First-principles data

NbCoNi₂Al₄ [P4/mmm] by r2SCAN => density 5.987 g/cm³, mean distance to the nearest neighbour 2.530 Å, lattice constant a 3.984 Å, lattice constant c 6.589 Å, mean distance from the Nb site to its 12 nearest neighbours 2.744 Å